{"formula": "MoCo2B4", "sg": "Immm, No. 71", "case": "monocrystalline with (010) top facet, current flow along [100], zero surface specularity", "xc": "r2SCAN + a Boltzmann size-effect model", "remark": "not checked against measurements; its bulk resistivity comes from a calculation that missed its lab check", "thin-film resistivity at 295 K (5 nm thick) [μΩ cm]": 25.7, "thin-film resistivity at 295 K (10 nm thick) [μΩ cm]": 18.3, "thin-film resistivity at 295 K (20 nm thick) [μΩ cm]": 14.3}
{"formula": "MoPt2-type WPt2", "case": "monocrystalline with (001) top facet, current flow along [100], zero surface specularity", "xc": "r2SCAN + a Boltzmann size-effect model", "remark": "not checked against measurements; its bulk resistivity comes from a calculation that missed its lab check", "thin-film resistivity at 295 K (5 nm thick) [μΩ cm]": 11.5, "thin-film resistivity at 295 K (10 nm thick) [μΩ cm]": 10.2, "thin-film resistivity at 295 K (20 nm thick) [μΩ cm]": 9.50}